monoclinic Sn2PtS6 (C2/m, No. 12) by HSE12 -> mean electron effective mass 0.44 electron masses